Simulation summary

We ran SevenNet-0 (machine-learned potential) on MoSnO4 [Cmmm] and found that its highest zone-centre vibration of the computed cell is 740.2 cm⁻¹.
We ran PBE on IrCoNiSi6 [I4mm, No. 107] (-3% biaxial strain in the (001) plane) and found that its volume is 13.7 Å³ per atom.